Computed values

- Cl replacing Si at the coincidence interface between Si-terminated CoSi2(111) and Si-terminated 3C-SiC(111), one solute atom per 1.10 nm², matched at 9:13 surface cells, rotated by 13.9°, SiC strained by 1.5% and 1.5%: DFT (r2SCAN) (remark: not checked against measurements; an idealized interface, with no sites tried inside the SiC) ΔEFS of a substitutional solute, bulk CoSi2 site to CoSi2 fracture surface (negative if bound) -3.65 eV
- B-for-Si substitution at the Si-terminated CoSi2(111)/N-terminated TaN(0001) (WC-type) CSL interface, one solute atom per 0.86 nm², matched at 7:12 surface cells, rotated by 10.9°, TaN strained by -2.2% and -2.2%: DFT (r2SCAN) (remark: not checked against measurements; an idealized interface, with no sites tried inside the TaN; a lower structure may exist; the clean interface may be only metastable; the conductor would break within itself first; the fracture surfaces are metastable) surface segregation energy from a substitutional site in bulk CoSi2 to the TaN fracture surface (negative if favorable) -2.32 eV
- Si substituting for Co at the coincidence interface of Si-terminated CoSi2(111) with Ru(0001), one antisite atom per 0.86 nm², matched at 7:13 surface cells, rotated by 5.2°, Ru strained by 2% and 2%: DFT (r2SCAN) (remark: not checked against measurements; an idealized interface, with no sites tried inside the Ru; the conductor would break within itself first) free-surface segregation energy from a substitutional site in bulk CoSi2 (negative if bound) (antisite atom on the Ru fracture surface) -1.08 eV